Calculated properties

ScLiBr4 (P2/m); r²SCAN+rVV10; density 3.89 g/cm³; cohesive energy 3.80 eV/atom
Ga2B3P5O20 (P1); DFT-r2SCAN; net magnetic moment 0.00 μB per atom
lithium hexafluoroaurate (R-3); DFT-r2SCAN; calculated least direct gap 2.66 eV
AlLu3O6 (Cmc2_1); DFT-r2SCAN; volume 12.3 Å³ per atom
NeTl2Ca3O4 (P-3m1); DFT-HSE06; calculated band gap 2.74 eV
OsWB (C2/m); DFT-r2SCAN; shear modulus 187.4 GPa; Young's modulus 479 GPa
TaNi2Lu3O9 (P2_1/c); r²SCAN+U; net magnetic moment 0.00 μB per atom
lanthanum diiodide (I4/mmm); r²SCAN+rVV10; net magnetic moment 0.00 μB per atom
Re3SiAs6 (Fmm2); r²SCAN+rVV10; net magnetic moment 0.00 μB per atom
InSc3N4 (Pm-3m); DFT-r2SCAN; volume 11.7 Å³ per atom
Fr2RbCoF6 (Fm-3m); r²SCAN+U; calculated least direct gap 2.52 eV
Rb3La2H6 (P-3m1); DFT-PBE; net magnetic moment 0.00 μB per atom
Ni7Te4 (P-4m2); DFT-r2SCAN; formation energy -0.03 eV per atom
Ba4Nb2O9 (P-3m1); DFT-r2SCAN; volume 16.9 Å³ per atom
cesium perchlorate (P4/nmm); DFT-HSE06; calculated least direct gap 7.59 eV
strontium gadolinium tantalate (P2_1/c); DFT-HSE06; calculated least direct gap 5.29 eV
LiClO3 (Pmn21); DFT-r2SCAN; net magnetic moment 0.00 μB per atom
K2CoBr4 (P21/m); r²SCAN+rVV10; net magnetic moment 0.00 μB per atom
GaAg2BS4 (I-4); DFT-PBE; formation energy -0.38 eV per atom
LaB3O6 (C2/c), no spin; r²SCAN+rVV10; bulk modulus 134 GPa
Na2CrBr4 (C2/m); r²SCAN+rVV10; net magnetic moment 0.00 μB per atom
AlSrSiN3 (P2_1); DFT-PBEsol; rise of pressure for each kelvin at fixed volume and 300 K by PBEsol 1.83 MPa/K
Na2OHI (P2_1/m); DFT-PBE; volume 24.4 Å³ per atom
CuCaAs (P6_3/mmc); DFT-r2SCAN; net magnetic moment 0.00 μB per atom